First-principles data

When a (20-1)-oriented surface of Th<sub>4</sub>CoPd<sub>14</sub>In [C2/m, no. 12] is calculated with DFT-PBEsol, the E<sub>surf</sub> is 1.69 J m-2.

When La<sub>4</sub>BiO<sub>4</sub>I [Cmmm, no. 65] is calculated with DFT-r2SCAN, the formation enthalpy is -3.10 eV per atom.